gas-phase dissociation GaH2(NMe3) → GaH(NMe3) + H by B2GP-PLYP-D3(BJ)//ωB97X-D3(BJ) (remark: not checked against measurements) → bond dissociation energy (BDE) at 0 K 1.96 eV
gas-phase dissociation MgCp(NHMe) → Mg(NHMe) + Cp by PBE0-D3(BJ)//ωB97X-D3(BJ) (remark: not checked against measurements) → bond dissociation energy (BDE) at 0 K 3.43 eV
reaction GeH₂(CF₃)(g) → GeH(CF₃)(g) + H(g) by ωB97M-V//ωB97X-D3(BJ) (remark: not checked against measurements) → bond dissociation energy (BDE) at 0 K 2.23 eV
the gas-phase dissociation GeMeF → GeMe + F by B2GP-PLYP-D3(BJ)//ωB97X-D3(BJ) (remark: not checked against measurements) → bond dissociation energy (BDE) at 0 K 5.43 eV
the gas-phase dissociation ZnI2 → ZnI + I by CCSD(T)//ωB97X-D3(BJ) (remark: not checked against measurements) → bond dissociation energy (BDE) at 0 K 3.22 eV
reaction Pd(OAc)₂(g) → Pd(OAc)(g) + OAc(g) by r²SCAN-D4//ωB97X-D3(BJ) (remark: not checked against measurements) → bond dissociation energy (BDE) at 0 K 3.54 eV
reaction SnCl₃(O₂CH)(g) → SnCl₃(g) + O₂CH(g) by r²SCAN-D4//ωB97X-D3(BJ) (remark: not checked against measurements) → bond dissociation energy (BDE) at 0 K 3.28 eV
the gas-phase dissociation nPrCHO → CH2CHO + C2H5, parent molecule: butanal by ωB97M-V//ωB97X-D3(BJ) (remark: not checked against measurements) → bond dissociation energy (BDE) at 0 K 3.45 eV